crystal & symmetry & case & measured & method & remark & result \\
\hline
Hf₂TiVN₄ & #10 & - & - & HSEsol & - & highest spin magnetic moment among all atomic sites 1.804 μB \\
Sr₂Cu₂VF₁₂ & #2 & - & - & PBE+U & - & highest spin magnetic moment among all atomic sites 0.990 μB \\
NiV₂O₆ & #2 & - & - & r²SCAN & - & highest spin magnetic moment among all atomic sites 1.535 μB \\
ZnNiC₂O₆ & #148 & - & - & vdW-DF-cx & - & highest spin magnetic moment among all atomic sites 1.581 μB \\
Cr4Ga4Al13 & F-43m & - & - & GGA-PBE & - & highest spin magnetic moment among all atomic sites 0.250 μB \\
GeMnO₃ & #148 & at the lattice parameters of GeTiO₃ & unstrained GeMnO3 (orthorhombic, Pbca): ordered moment = 4.37 μB (for Mn, 1.1 K, Mn I site) & LDA+U & - & highest spin magnetic moment among all atomic sites 3.103 μB \\
Rb₂KNi₂O₄ & #63 & - & - & PBE+U & - & highest spin magnetic moment among all atomic sites 1.050 μB \\
wolframite-type FeNbO₄ & - & - & - & GGA-PBEsol & not the ground state & highest spin magnetic moment among all atomic sites 3.696 μB \\
SnCr₂O₄ & #40 & - & - & r²SCAN & - & highest spin magnetic moment among all atomic sites 2.920 μB \\
TiCrCl6 & - & sheet & - & GGA-PBEsol & - & highest spin magnetic moment among all atomic sites 2.992 μB \\
Ba₂NiCo₂O₆ & #166 & - & - & r²SCAN & - & highest spin magnetic moment among all atomic sites 2.750 μB \\
Li₃Co₄SnO₈ & #12 & - & - & PBE+U & - & highest spin magnetic moment among all atomic sites 2.950 μB \\
Na₆Cr₆NiO₁₄ & #148 & - & - & r²SCAN & - & highest spin magnetic moment among all atomic sites 2.710 μB \\
V₆BC₃ & #164 & - & - & GGA-PBE & - & highest spin magnetic moment among all atomic sites 0.000 μB \\
BaMnO₃ & #160 & - & BaMnO3 (hexagonal, P63/mmc): ordered moment = 3 μB (for Mn, 1.8 K) & PBE+U & - & highest spin magnetic moment among all atomic sites 3.060 μB \\
RbCr₂Mn₂O₈ & #12 & - & - & PBE+U & - & highest spin magnetic moment among all atomic sites 3.290 μB \\
LiMn₄Fe₃O₁₂ & #204 & - & - & PBE+U & - & highest spin magnetic moment among all atomic sites 4.260 μB \\
BaEuGe₄P₄ & #105 & - & - & PBE+U & - & highest spin magnetic moment among all atomic sites 6.740 μB \\
MnNi & #38 & uniaxial strain ∥ [010]: +1% & - & optB88-vdW & - & highest spin magnetic moment among all atomic sites 2.358 μB; E_strained − E_unstrained 0.476 meV atom⁻¹; uniaxial stress (tension positive) 1.204 GPa \\
Ag3CoO3 & P42/mnm & - & - & r²SCAN & - & highest spin magnetic moment among all atomic sites 1.790 μB \\
Rb₂FeCoF₆ & #225 & - & - & PBE+U & - & highest spin magnetic moment among all atomic sites 4.250 μB \\
BaSrNiWO6 & F-43m & - & - & HSE & - & highest spin magnetic moment among all atomic sites 1.744 μB \\
PdNi₃Si₆ & #166 & - & - & GGA-PBE & - & highest spin magnetic moment among all atomic sites 0.000 μB \\
Pb₂TiRuO₆ & #25 & +1.6% (001) biaxial strain, out-of-plane dimension fixed & - & r²SCAN & - & highest spin magnetic moment among all atomic sites 1.091 μB \\
Tl₂NiAlF₇ & #74 & - & - & PBE+U & - & highest spin magnetic moment among all atomic sites 1.850 μB \\
MgMnTe₂ & #115 & - & - & r2SCAN+rVV10 & - & highest spin magnetic moment among all atomic sites 4.361 μB \\
Na2Tl2Fe2O7 & P-3m1 & - & - & PBE+U & - & highest spin magnetic moment among all atomic sites 3.220 μB \\
Na₅CoSO₂ & #123 & -1.5% (001) biaxial strain, out-of-plane dimension fixed & - & PBE0 & - & highest spin magnetic moment among all atomic sites 1.939 μB \\
NiSnP₂O₈ & #12 & - & - & GGA-PBE & - & highest spin magnetic moment among all atomic sites 1.647 μB \\
NaFe₂O₃ & #164 & uniaxial strain ∥ [11̄00]: +1.5% & - & r²SCAN & not the ground state & highest spin magnetic moment among all atomic sites 3.925 μB \\
NiO & #166 & - & ordered moment = 1.8 μB (NaCl type, rhombohedrally distorted, for Ni) & LDA (VWN) & - & highest spin magnetic moment among all atomic sites 1.222 μB \\
CoZnO₃ & #148 & uniaxial strain ∥ [0001]: +1% & - & r²SCAN & - & highest spin magnetic moment among all atomic sites 0.649 μB \\